{"formula": "wurtzite gallium nitride", "sg": "P6_3mc, no. 186", "case": "vacancy–H complex (Va_Ga–H_i), charge -2, atom: Ga with 4 N at 1.86 to 2.00 Å, 3.1 Å from the defect", "xc": "DFT (r2SCAN)", "Bader charge of Ga (ground state) [e]": 1.61, "change in the Bader charge of Ga (from the perfect crystal) [e]": 0.00}
{"formula": "bromellite (beryllium oxide)", "case": "Zn-for-Be substitution (Zn_Be)", "xc": "r2SCAN with HSE06 band edges", "remark": "the host's gap may be too narrow", "transition level above valence band (0/-2) [eV]": 8.66, "transition level below conduction band (0/-2) [eV]": 0.91}
{"formula": "elementary step CCCCC* + * → CCCC* + C* on Ru(0001)", "xc": "r2SCAN+rVV10//rev-vdW-DF2", "remark": "not checked against measurements", "reaction energy (each species adsorbed separately) [eV]": -0.32}
{"formula": "a free-standing (011) film of 4 cation layers cut from polar orthorhombic (Pca21) HfO2", "case": "polar axis c, bare", "xc": "r2SCAN+rVV10", "remark": "not checked against measurements; it may have no barrier to the lower form; only metastable; the k-mesh can miss a band edge", "ionisation energy (polarization's positive face) [eV]": 5.76, "ionisation energy (polarization's negative face) [eV]": 6.44, "electron affinity (polarization's positive face) [eV]": 1.73, "electron affinity (polarization's negative face) [eV]": 2.41, "calculated band gap (counting any surface states) [eV]": 4.03}
{"formula": "single Li atom on freestanding monolayer 1H-WS2 with one W and its six coordinating S atoms removed", "case": "at the transition state for crossing the sheet", "xc": "r2SCAN+rVV10", "distance from the sheet's mid-plane [Å]": 0.00, "Bader charge of Li [e]": 0.87, "Hirshfeld moment of Li [μB]": 0.10, "net spin moment [μB]": 5, "shortest Li-W distance [Å]": 3.09, "deformation energy of the sheet [eV]": 0.08}
{"formula": "β-silicon nitride", "case": "Sn-for-Si substitution (Sn_Si), net magnetization 0 μB (q = 0), 1 μB (q = -1)", "xc": "hybrid DFT (HSE06)", "remark": "one charge is never the lowest (negative U); such values missed their lab check", "emission width at 0 K (hole capture at charge -1) [eV]": 0.58}
{"formula": "single molybdenum adatom on rhodium (111) subjected to 3% in-plane biaxial compression", "xc": "transition-state theory on RPBE with PBEsol's prefactor", "remark": "not checked against measurements", "rate per path of hopping in the easiest direction (25 °C) [s⁻¹]": 4.2e+06, "rate per path of hopping in the easiest direction (100 °C) [s⁻¹]": 6.5e+07, "rate per path of hopping in the easiest direction (250 °C) [s⁻¹]": 1.5e+09, "rate per path of hopping in the easiest direction (400 °C) [s⁻¹]": 8.4e+09}
{"formula": "TiAl (titanium aluminide)", "sg": "P4/mmm, no. 123", "case": "decohesion between adjacent (111) planes, tetragonal L1_0, initial layer spacing d = 2.31 Å across the cleavage plane, two mixed Ti/Al-terminated surfaces", "xc": "RPBE on rescaled r2SCAN geometries", "remark": "not checked against measurements; may be of another magnetic state", "relaxed work of separation (both faces together, in the 1×1 cell) [J/m²]": 3.10, "rigid work of separation (both faces together, unrelaxed) [J/m²]": 3.19, "peak traction (in rigid separation, estimated at r2SCAN's peak opening) [GPa]": 21.3}
{"formula": "gas-phase formation of CrO2(SiH3)Cl and HCl from CrO2Cl2 and SiH4 by silylation", "xc": "CCSD(T)//ωB97X-D3(BJ)", "remark": "not checked against measurements; a large T1 diagnostic; a species has a lower, rearranged form", "reaction enthalpy at 298 K [kJ/mol]": 27.6}
{"formula": "amorphous In-Ga-Zn-O (In:Ga:Zn = 1:3:2)", "case": "Ga atom (with a share of the trapped electrons; neighbours O at 1.85, 1.89 and 1.97 Å; nearest metal In at 2.64 Å; 1.71 Å from the defect) at an O vacancy (charge 0; the missing O was bonded to 3 In and 1 Ga; nearest metals Ga at 1.7 Å, In at 2.2 Å, In at 2.5 Å, In at 2.6 Å and Zn at 3.1 Å)", "xc": "LAK ΔSCF on r2SCAN geometries", "remark": "not checked against measurements; a learned potential made the glass", "core-level Ga 2p binding-energy shift (relative to its element's mean in the defect-free film) [eV]": -0.82}
{"formula": "niobium phosphide Nb3P", "sg": "P4_2/n, no. 86", "xc": "rev-vdW-DF2", "energy of a I-4 structure above this one [eV/atom]": 0.026}
{"formula": "a-BN with sp² hybridization", "case": "reaction B-N + NH3 → B-NH2 + H-N of one molecule with one B-N bond, at one 1.51 Å bond selected for low transition-state and product energies, attacked B coordinated by 3 N, leaving N by 3 B, B–N–B angles of 105° and 135° to the breaking bond", "xc": "transition-state theory on r2SCAN+rVV10", "remark": "not checked against measurements; the glass is a bond-switching model; the highest of 2 saddles; no tunnelling or back reaction", "log10 of the rate per bond in s⁻¹ (in equilibrium with the gas at 1 bar, 400 °C)": 8.6, "log10 of the rate per bond in s⁻¹ (in equilibrium with the gas at 1 bar, 900 °C)": 7.0}
{"formula": "transition state of the gas-phase ligand exchange Si(CH3)3(N(CH3)2) + AlH3 → SiH(CH3)2(N(CH3)2) + AlH2(CH3)", "case": "along the singlet reaction coordinate", "xc": "ωB97X-D3(BJ)", "Al-C distance (forming bond) [Å]": 2.19, "Al-C Mayer bond order (forming bond)": 0.46}
{"formula": "Ge + Sn system (two neutral atoms in free space)", "case": "lowest state found, referenced to the free atoms", "xc": "scalar-relativistic LDA", "remark": "not checked against measurements", "interaction energy (0.7 Å apart) [eV]": 758.4, "interaction energy (0.8 Å apart) [eV]": 463.7, "interaction energy (0.9 Å apart) [eV]": 281.7, "interaction energy (1 Å apart) [eV]": 171.1, "interaction energy (1.1 Å apart) [eV]": 105.2, "interaction energy (1.2 Å apart) [eV]": 65.53}
{"formula": "zinc-blende Ge0.5Si0.5", "sg": "F-43m, no. 216", "case": "Cr interstitial (Cr_i)", "xc": "r2SCAN with HSE06 band edges", "remark": "a lower state may be missing; unreliable, as a larger cell changes the relaxation energy greatly", "mean phonon energy (hole capture at charge 0) [meV]": 37}
{"formula": "clean (100)-oriented MgO surface", "case": "intact adsorbed acetic acid, surface coverage 0.71 nm⁻²", "xc": "r2SCAN on r2SCAN+rVV10 geometries", "remark": "at best metastable, as a reacted form is lower", "shift of the vacuum level by the adsorbate (relative to the adsorbate-free surface) [eV]": -0.53}
{"formula": "Σ37 (610)[001] symmetric tilt grain boundary in fcc Cu", "xc": "DFT (r2SCAN)", "radius of the largest interstitial hole, to the nearest nucleus [Å]": 2.04}
{"formula": "Ni (nickel)", "sg": "Fm-3m, no. 225", "case": "one chlorine atom captured by a single vacancy, ferromagnetic phase, 12 Ni in the first shell of Cl, counting vacancy creation, Cl2 gas as the chlorine source", "xc": "PBEsol on rescaled RPBE geometries", "remark": "not checked against measurements", "solution energy (without zero-point energy) [eV]": 2.06, "solution energy (with zero-point energy from RPBE) [eV]": 2.07}
{"formula": "amorphous Al2O3 with 7.2 OH/nm²", "case": "reaction O-[C3H9Si]* + MoOF4 → O-MoOF3* + [C3H9Si]F at a full inhibitor layer of (dimethylamino)trimethylsilane (bound by SiMe3(NMe2) + H* → SiC3H9* + C2H7N; 2.7 per nm²), less one molecule per cell,, 10 Pa gas pressure, 1.11 nm² cell", "xc": "transition-state theory on optB88-vdW//r2SCAN+rVV10", "remark": "not checked against measurements; an unconfirmed saddle; one patch of a glass that a learned potential made; the slab has a lower form; with estimated vibrations", "log10 of the rate constant of the reaction from the adsorbed state in s⁻¹ (400 °C)": 4.7}
{"formula": "beta-gallium oxide", "sg": "C2/m, no. 12", "case": "C interstitial (C_i), total spin moment of 0 μB in the 0 charge state and 1 μB in the -1 charge state, with a metastable structure in the 0 charge state", "xc": "DFT (r2SCAN)", "remark": "a lower electronic state was found; from an extrapolated curve; such values missed their lab check", "relaxation energy (charge -1, from the geometry of charge 0) [eV]": 4.71}
{"formula": "amorphous SiO2 with a surface Si-CH3 density of 4.1 nm⁻²", "case": "C atom (in C6H10; bonded to 2 C, and to C of the surface) of reacted 3-hexyne (turned into C7H13 (with CH3 from the slab, on Si)), surface coverage 0.69 nm⁻²", "xc": "r2SCAN on r2SCAN+rVV10 geometries", "remark": "one small patch, and a learned potential made the glass; other products may be lower", "Bader charge of C (ground state) [e]": 0.02, "Bader charge of C (with the core hole, counting its charge) [e]": -1.16, "adsorbate's gain of Bader electrons with the core hole (which overstates the charge transfer)": 0.65}
{"formula": "Si3H8(a) + Cl(a) → SiH3SiH2SiH2(a) + HCl(a) on CsCl-type RuSi(110) (Ru/Si-terminated)", "xc": "RPBE//rev-vdW-DF2", "remark": "not checked against measurements; an adsorbate has partly split", "reaction energy (each species adsorbed separately) [eV]": 0.74}
{"formula": "surface reaction CH2CH(CH)O(ads) + O(ads) → CH2CH(C)O(ads) + OH(ads) on Mo(321)", "xc": "harmonic transition-state theory on r2SCAN+rVV10//rev-vdW-DF2", "remark": "the same calculation in rev-vdW-DF2 missed its lab check on barriers", "log10 of the forward rate constant in s⁻¹ (200 °C, per site at unit coverages)": -1.0, "log10 of the forward rate constant in s⁻¹ (300 °C, per site at unit coverages)": 1.6, "log10 of the forward rate constant in s⁻¹ (400 °C, per site at unit coverages)": 3.4, "log10 of the backward rate constant in s⁻¹ (300 °C, per site at unit coverages)": 1.2}
{"formula": "surface-bound AlClI3 on aluminum-terminated θ-CuAl2(001)", "xc": "r2SCAN+rVV10//rev-vdW-DF2", "remark": "the same calculation in rev-vdW-DF2 missed its lab check; an adsorbate has partly split; some starts fell apart, so it may be short-lived", "formation energy (against Al(s), HCl(g), HI(g) and H2(g)) [eV]": -6.51}
{"formula": "the gas-phase dissociative electron attachment e⁻ + InH3(SMe2) → InH2(SMe2) + H⁻", "xc": "ωB97M-V//ωB97X-D3(BJ)", "remark": "not checked against measurements", "thermochemical threshold energy at 0 K [eV]": 2.39}
{"formula": "rutile TiO2 with 2 Al for Ti and 1 O vacancy in 8 formula units", "case": "lowest arrangement found, (110) film at -1% biaxial strain, space group Cm, the ideal rutile cell's axes a ≤ b, single domain at 0 K and fixed strain", "xc": "DFT (LDA)", "remark": "the same calculation in r2SCAN+rVV10 missed its lab check; undoped rutile TiO2 comes out much too soft", "mean static permittivity": 33.1, "static permittivity normal to the film": 29.5, "static permittivity along a": 26.4, "static permittivity along b": 26.4, "static permittivity along c": 46.4}
{"formula": "bare W(110)", "case": "reaction HfCp(NMe2)3 → C11H22HfN3* + H* (by C-H scission; HfCp(NMe2)3 = (cyclopentadienyl)tris(dimethylamido)hafnium) at a full inhibitor layer of trimethylamine (bound by NMe3 → C3H8N* + ½ H2; 3.4 per nm²), less one molecule per cell,, 1.48 nm² cell", "xc": "r2SCAN+rVV10", "reacting C-H distance at the transition state [Å]": 1.49, "reacting H-W distance at the transition state [Å]": 1.89, "reacting C-W distance at the transition state [Å]": 2.35}
{"formula": "bixbyite-phase Y2O3(111) after hydroxylation, with 3.1 OH/nm² in bridging positions", "case": "surface O atom (bonded to 2 Y, and to Hf of the adsorbate; 0.3 Å above the adsorbate-free surface's top heavy atom) beside the adsorbed product of the step O-H* + HfCl4 → O-HfCl3* + HCl, surface coverage 0.52 nm⁻²", "xc": "PBEsol ΔSCF on r2SCAN+rVV10 geometries", "remark": "its lab check passed, but had no case like this; the product may have lower forms", "core-level O 1s binding energy (from the vacuum level of the adsorbate-free surface, calibrated to one measured line) [eV]": 533.35, "core-level O 1s binding-energy shift (relative to the substrate's own line) [eV]": 0.21}
{"formula": "the gas-phase protolysis Ga(C2H5)3 + N2H4 → Ga(NH2NH)(C2H5)2 + C2H6", "xc": "r2SCAN-D4//ωB97X-D3(BJ)", "remark": "the same calculation in ωB97M-V missed its lab check on activation energies", "activation enthalpy at 298 K (from separated reactants, singlet path) [kJ/mol]": 39.3}
{"formula": "gaseous GaMe2(OAc)⁺", "case": "doublet, cation of: (acetato)dimethylgallium", "xc": "ωB97X-D3(BJ)", "shortest Ga-C distance (center to ligand) [Å]": 1.933, "longest Ga-C distance (center to ligand) [Å]": 2.269, "Ga-O distance (center to ligand) [Å]": 1.937, "C-Ga-C angle [degrees]": 104, "smallest C-Ga-O angle [degrees]": 101, "largest C-Ga-O angle [degrees]": 137}
{"formula": "Si(111) with one H on each top Si atom", "case": "etch step (*Si)SiBr3 + Br2(g) → *SiBr + SiBr4(g) (Br2 breaking the last Si-Si back bond), A = 1.15 nm² per surface cell", "xc": "transition-state theory on rev-vdW-DF2//r2SCAN+rVV10", "remark": "r2SCAN+rVV10 missed its lab check on barriers; a lower path may exist", "log10 of the rate of crossing the barrier in s⁻¹ (from the gas at 1 Torr, per free site, 25 °C)": -14.8, "log10 of the rate of crossing the barrier in s⁻¹ (from the gas at 1 Torr, per free site, 250 °C)": -7.6, "log10 of the rate of crossing the barrier in s⁻¹ (from the gas at 1 Torr, per free site, 600 °C)": -3.6, "log10 of the rate constant of crossing the barrier in s⁻¹ (from the adsorbed state, 25 °C)": -9.5, "log10 of the rate constant of crossing the barrier in s⁻¹ (from the adsorbed state, 250 °C)": -0.2, "log10 of the rate constant of crossing the barrier in s⁻¹ (from the adsorbed state, 600 °C)": 4.8}
{"formula": "body-centred cubic Mo(110) contact with a 11-atomic-layer rocksalt-structure TaN(111) interlayer, Ta-terminated", "case": "lowest layer named first, shared in-plane supercell holding 6:5:6 surface cells, peak strain 0.9%, angle between close-packed rows across the lower interface 19°, across the upper 19°", "xc": "DFT (r2SCAN)", "remark": "this method missed its lab check; an idealized interface", "work of adhesion (between the TaN and the upper Mo) [J/m²]": 5.22}